Simulation summary

crystal, space group, case, theory, remark, result
"wurtzite GaN with substitutional Be on 12.5% of cations, charge-compensated by N vacancies on 4.17% of the N sublattice", -, "stress-free, one quasi-random Ga42Be6N46 cell, uniform polarization reversal through the layered hexagonal structure", HSE06 on r2SCAN+rVV10 geometries, -, computed band gap (at the transition state) 1.9 eV
monocation [Sn(C2H3N3)(OH)(H2O)2]⁺ in water solution, -, "distorted seesaw, singlet, ligand bound by 1 ring N, protonated at ring N; ligand, in any protonation state: 1,2,4-triazole", B3LYP-D4/C-PCM with no outer waters, -, oxygen–hydrogen bond length for the most positive hydrogen 0.972 angstrom; zero-point energy 320.8 kJ mol⁻¹; tin coordination number (CN) 4
a-SiO2 slab with 4.1 surface OH per nm², -, "reaction O-H* + Hf(MeCp)2Me(OMe) → O-Hf(MeCp)2Me* + MeOH (Hf(MeCp)2Me(OMe) = methoxo(methyl)bis(methylcyclopentadienyl)hafnium) at a full inhibitor layer of (dimethylamino)trimethylsilane (bound by SiMe3(NMe2) + H* → SiC3H9* + C2H7N; 2.8 per nm²), 1.45 nm² cell", rev-vdW-DF2//r2SCAN+rVV10, not checked against measurements; one patch of a glass that a learned potential made; the slab has a lower form, ΔE_rxn (separated reactants → separated products) 1.91 eV
Zn/Zr co-substituted wurtzite GaN with cation-site fractions of 16.7% Zn and 16.7% Zr, -, "stress-free, one quasi-random Ga32Zn8Zr8N48 cell, uniform polarization reversal through the layered hexagonal structure", DFT (LDA), not checked against measurements, "ferroelectric switching barrier 269.6 meV per formula unit; energy of the switched state referenced to the as-built state, dopants staying on the same sites -4.7 meV per formula unit; P_s = ΔP/2 along the c axis 123.2 μC cm⁻²"
"zinc blende Zn0.67Mg0.33O doped with Ge on 2.08% of cation sites, charge-compensated by cation vacancies on 2.08% of cation sites", -, "stress-free, one quasi-random Zn30Mg16GeO48 cell", DFT-PBEsol, not checked against measurements, a-axis lattice parameter 4.556 angstrom
reaction NbCp2* → Nb(Cp)* + (Cp)* on Si-terminated NbSi2(10-12), -, -, RPBE//rev-vdW-DF2, -, activation energy from the adsorbed reactant 0.06 eV
gas-phase reaction SiCpCl3 → SiCpCl2 + Cl, -, -, PBE0-D3(BJ), -, bond dissociation enthalpy at 298 K 452.1 kJ mol⁻¹; reaction entropy at 298 K and 1 bar 145 J/(mol K)
hydroxylated wurtzite ZnO(0001) surface with a bridging OH density of 5.6 nm⁻², -, "reaction O-H* + O-GaEt2* → (O)2GaEt* + C2H6 (later ligand exchange; following O-H* + GaEt3 → O-GaEt2* + C2H6; the grafted Ga is bonded to one O and one OH of the surface), 1.08 nm² cell", rev-vdW-DF2//r2SCAN+rVV10, not checked against measurements; may be largely strain; the polar slab has an unscreened field, "reaction energy including product desorption 0.70 eV; reaction energy to the adsorbed products, before desorption 0.43 eV; desorption energy E_des (gaseous product) 0.27 eV"
"polar orthorhombic (Pca21) HfO2 with Y on 12.5% of the cation sites and compensating vacancies on 3.12% of the O sites, with the dopants clustered on neighbouring sites", -, "stress-free, Hf28Y4O62 cell", hybrid DFT (HSE06), not checked against measurements, "Hill average of the bulk modulus, K_H 201 GPa; Hill-averaged shear modulus 92 GPa"
an isolated pair of neutral P and Hf atoms, -, "lowest electronic state found, positive if the Hf end is positive", scalar-relativistic r2SCAN, -, electric dipole moment at an internuclear distance of 2 Å 4.46 D
4H-SiC, P63mc, "interstitial W, 4H polytype, charge +1, spin 1/2, about C3v symmetry, nucleus: W with 6 C at 2.19 to 2.31 Å and 6 Si at 2.21 to 2.55 Å, part of the defect and with the most spin", DD-PBE0 on HSE06 geometries, "transition-metal guests' couplings missed their lab check; much of the isotropic part may be the PAW potential's error; the PAW potential made test molecules' isotropic parts too large; the orbital term is left out, and may be large; the isotropic part lacks core polarization", isotropic component of the ¹⁸³W hyperfine interaction -94.8 MHz
otherwise H-passivated Ge(110) surface, -, "reaction GeH4(g) → GeH3* + H* (dissociative adsorption) at two bonded surface atoms (bare Ge and bare Ge), 1.36 nm² cell", transition-state theory on RPBE//r2SCAN+rVV10, r2SCAN+rVV10 missed its lab check on barriers, "log₁₀ of the rate of crossing the barrier from the gas, per free site, in s⁻¹, at p = 1 Torr and T = 300 °C -6.6; log₁₀ of the rate of crossing the barrier from the gas, per free site, in s⁻¹, at p = 1 Torr and T = 400 °C -5.2; log₁₀ of the rate of crossing the barrier from the gas, per free site, in s⁻¹, at p = 1 Torr and T = 500 °C -4.1"
H transfer from adsorbed HN(CH3)2 to the Si/Ti-terminated C54-TiSi2(131) surface (unit cell with a < b < c) to give N(CH3)2* and H*, -, -, harmonic transition-state theory on rev-vdW-DF2, this method missed its lab check on barriers, "log10 of the forward rate constant in s⁻¹ at 200 °C 5.4; log10 of the forward rate constant in s⁻¹ at 300 °C 6.7; log10 of the forward rate constant in s⁻¹ at 400 °C 7.7; log₁₀(k_−1/s⁻¹), reverse step, per site with θ = 1 for each reacting adsorbate, T = 300 °C 6.7; log10 of the reactive uptake coefficient per gas-surface collision at T = 300 °C 0.0"
"slab model of the orthorhombic Pca21 HfO2 (100) surface (free-standing, 6 cation layers)", -, "polar axis c, with 3 H2O taken up on each face per 25 Å² cell", one-shot HSE06 on r2SCAN+rVV10 orbitals and geometries, the same calculation in r2SCAN+rVV10 missed its lab check, "specific surface energy (mean of both faces, relative to the crystal and free H2O at 0 K) -0.3 J/m²; average adsorption energy E_ads per H2O molecule, referenced to the clean slab (negative if favourable) -0.976 eV"
NH2 adsorbed on amorphous Si3N4 with 4.3 NH2 and 4.3 NH per nm², -, "coverage 0.86 per nm², intact", HSE06-D3//r2SCAN+rVV10, "not checked against measurements; one small patch, and a learned potential made the glass; the surface is metastable, as it has a lower form; a bond of the surface opens", "energy of adsorption, negative when adsorption is favorable -1.55 eV"
"In-Ga-Zn oxide (amorphous, 2:1:2 metal atomic ratio)", -, "O atom (bonded to 3 In and 1 Zn; 2.59 Å from the defect) at an O vacancy holding two H (charge +2; as one H on metal and a hydroxyl; the missing O was bonded to 2 In and 2 Zn; nearest metals In at 2.2 Å, In at 2.6 Å, Zn at 2.7 Å, Zn at 3.0 Å and In at 3.8 Å)", DFT (r2SCAN), such values missed their lab check; a learned potential made the glass; the structure isn't a minimum in HSE06, ¹⁷O C_Q 1.34 MHz; η_Q 0.78